At the PBEsol level, the Mn_Si defect in 4H-SiC (4H structure, k site of the Si sublattice, defect charge -1, 4 unpaired spins) (remark: its small supercell probably lowers the symmetry; rough, as its electronic state depends on the k-points; rough, as an atom is too loosely held to be harmonic; sensitive to a small gap between the defect's levels) shows a stretching force constant between Mn and C (the 3 nearest C) of 8.3 eV/Å² and a stretching force constant between Mn and C (the 4th nearest C) of 7.5 eV/Å².